formula  symmetry  functional  formation energy per atom [eV/atom]
LiGaSe2  I-42d  PET-MAD-S 1.6 (machine-learned potential)  -1.1
LuIn3C6N12  R3  DFT-HSE06  -0.2
Y2SbSe  R-3m  mBEEF  -1.6
BaSrAg2Zn2  P-3m1  DFT-PBEsol  -0.2